| Formula | Symmetry | Case | Theory | Result |
|---|---|---|---|---|
| KMnTe$_2$ | I-4m2 | - | optB88-vdW | electronic DOS in a window of about ±0.2 eV centered on the Fermi energy 0.413 states/eV per atom; avg. Fermi velocity v$_F$ 3.887 10⁵ m/s; spin polarization near E$_F$ 99.98 %; maximum spin magnetic moment on a single atom 3.769 Bohr magnetons |
| BaGe$_2$Zn$_2$ | Fmmm | - | r2SCAN | electronic DOS in a window of about ±0.2 eV centered on the Fermi energy 0.185 states/eV per atom; ρ$_{0λ}$ averaged over transport directions 37.34 10⁻¹⁶ Ω m² |
| L12 Pd$_3$Ti | Pm-3m | uniaxial strain ∥ [111]: +3% | HSE06 | electronic DOS in a window of about ±0.2 eV centered on the Fermi energy 0.313 states/eV per atom; avg. Fermi velocity v$_F$ 3.097 10⁵ m/s; energy relative to the unstrained structure 11.36 meV per atom; uniaxial stress (+ tensile, − compressive) 8.005 GPa |
| CuNV$_3$ | Pm-3m | - | PBEsol+SOC | electronic DOS in a window of about ±0.2 eV centered on the Fermi energy 1.047 states/eV per atom |
| InNi$_2$PdSb | P3m1 | external pressure of 5 GPa | mBEEF | electronic DOS in a window of about ±0.2 eV centered on the Fermi energy 0.470 states/eV per atom |
| BaMg2Cu2 | I4/mmm | +1.5% uniaxial strain along [001], other dimensions held | r2SCAN | electronic DOS in a window of about ±0.2 eV centered on the Fermi energy 0.538 states/eV per atom |
| WC-type hafnium monosulfide | - | (11-20) plane strained biaxially by +2.4% | r2SCAN | electronic DOS in a window of about ±0.2 eV centered on the Fermi energy 0.056 states/eV per atom; energy relative to the unstrained structure 18.08 meV per atom; average in-plane stress (tensile positive) 6.970 GPa |
| Al$_4$Cu$_3$Rh | P4/mmm | - | HSE06 | electronic DOS in a window of about ±0.2 eV centered on the Fermi energy 0.257 states/eV per atom |
| Ag$_2$Al$_4$CuIr | P3m1 | - | HSE06 | electronic DOS in a window of about ±0.2 eV centered on the Fermi energy 0.190 states/eV per atom; VRH shear modulus G 38.06 GPa; Young's modulus E in the Hill approximation 103.4 GPa; second-order elastic constant C$_{11}$ 192.1 GPa; second-order elastic constant C$_{12}$ 116.9 GPa; second-order elastic constant C$_{13}$ 77.04 GPa |
| GePb$_4$Sn$_3$ | P-43m | - | HSE06 | electronic DOS in a window of about ±0.2 eV centered on the Fermi energy 0.118 states/eV per atom |
| BCaIr$_3$ | Pm-3m | - | HSEsol | electronic DOS in a window of about ±0.2 eV centered on the Fermi energy 0.297 states/eV per atom |
| ScZn4Al | F-43m | - | HSE06 | electronic DOS in a window of about ±0.2 eV centered on the Fermi energy 0.335 states/eV per atom |
| L12 titanium trialuminide | - | uniaxial strain ∥ [110]: +0.5% | GW (G0W0@PBE) | electronic DOS in a window of about ±0.2 eV centered on the Fermi energy 0.622 states/eV per atom; avg. Fermi velocity v$_F$ 5.239 10⁵ m/s |
| N$_3$Y$_4$ | I4/mmm | - | optB88-vdW | electronic DOS in a window of about ±0.2 eV centered on the Fermi energy 0.341 states/eV per atom |
| InPtZr$_6$ | Pm-3 | - | WC | electronic DOS in a window of about ±0.2 eV centered on the Fermi energy 1.169 states/eV per atom |
| InAuNiSn | P3m1 | +1.5% biaxial strain in the (11-20) plane, other dimensions held | HSEsol+SOC | electronic DOS in a window of about ±0.2 eV centered on the Fermi energy 0.394 states/eV per atom; avg. Fermi velocity v$_F$ 9.655 10⁵ m/s; average in-plane stress (tensile positive) 3.655 GPa |